DFT results

compound; symmetry; functional; result
BiCoPtO6; P-31c; r2SCAN+U; DOS at the Fermi level 0.31 per eV per atom
Sr4Cu3In intermetallic; Pmm2; r2SCAN; "bare plasma frequency ωpl 3.33 eV; root-mean-square Fermi velocity 4.18 ×10⁵ m/s; figure of merit ρ0λ 20.9 ×10⁻¹⁶ Ω m²; plasma frequency along the direction where it is lowest 2.33 eV; maximum plasma frequency 4.11 eV; ρ × λ (best axis) 14.6 ×10⁻¹⁶ Ω m²"
KPuSnF6 (potassium plutonium tin fluoride); P3; r2SCAN; E_f -3.31 eV per atom
BaRh2Ga5 intermetallic; Immm; r2SCAN; "5p orbital population per Ba atom (occupied states) 5.9; barium 5p band centre (filled states only, Fermi level at zero) -13.30 eV; 4d orbital population per Rh atom (occupied states) 8.4; rhodium 4d band centre (filled states only, Fermi level at zero) -2.76 eV; 4s orbital population per Ga atom (occupied states) 1.2; gallium 4s band centre (filled states only, Fermi level at zero) -6.34 eV"
Ag5BiO4 (silver bismuth oxide); P21/c; HSE06; computed band gap Eg 2.56 eV
Fe2Ra2OSe2F2; I4/mmm; r2SCAN; splitting between the top valence band and the next same-spin band 0.11 eV
FeRhI6 (iron rhodium iodide); P-31m; r2SCAN+U+rVV10; net magnetic moment μ 0.00 μB per atom
NbRh3Sn2 intermetallic; Imma; r2SCAN; "interband contribution to ε2 at 3 eV 19; interband contribution to ε2 at 5 eV 9.8"
Zn2S2O7; P-1; r2SCAN; E(VB) − E(VB−1) 0.06 eV
C8H6Cl2LiN2O5; P-1; r2SCAN+rVV10; "electron density-of-states effective mass 20 m_0; effective conduction band density of states (300 K) 2.2e+21 cm⁻³; energy separation between the two lowest conduction bands 1.06 eV; hole effective mass mp* 30 m_0; density of states effective mass of holes 11 m_0; effective density of states at the valence band edge at 300 K 8.7e+20 cm⁻³"
K2NaBiBr6 (potassium sodium bismuth bromide); P21/c; r2SCAN+rVV10 shifted to the HSE06 gap; "RI (long-wavelength limit) 1.93; ε_inf 3.74; refractive index at a wavelength of 589 nm 2.01; optical birefringence (λ → ∞) 0.010; birefringence at a wavelength of 589 nm 0.010; νd 16"
Cu6GaSi (copper gallium silicide); P-6m2; r2SCAN; "3p orbital population per Si atom (occupied states) 3.4; silicon 3p band centre (filled states only, Fermi level at zero) -4.41 eV"
CsMgCd3As3 (cesium magnesium cadmium arsenide); Pmm2; r2SCAN+rVV10 shifted to the HSE06 gap; "refractive index along the a axis at 589 nm 3.82; n (E ∥ b, λ = 589 nm) 3.71; index of refraction along c at a wavelength of 589 nm 3.65"
Ba5Ru2O11; C2/c; r2SCAN; "ratio of bulk modulus to shear modulus 2.19; longitudinal wave speed cL 4.84 km/s; shear sound velocity 2.58 km/s; mean acoustic wave velocity 2.88 km/s; ΘD 344 K; lower limit of lattice thermal conductivity 0.89 W/(m K)"
CaY2Zn6 intermetallic; P6/mmm; r2SCAN; "EFG Vzz (Ca) -0.35 ×10²¹ V/m²; EFG asymmetry parameter η at the Ca site 0.00; abs(CQ) for Ca 0.346 MHz; maximum calcium nuclear quadrupole resonance (NQR) frequency 0.074 MHz; EFG Vzz (Y) -2.47 ×10²¹ V/m²; EFG asymmetry parameter η at the Y site 0.00"
Rb2PuTe3 (rubidium plutonium telluride); C2/m; r2SCAN+rVV10; "absolute local spin moment on Pu including SOC 4.34 μ_B; absolute local spin moment on Te including SOC 0.13 μ_B"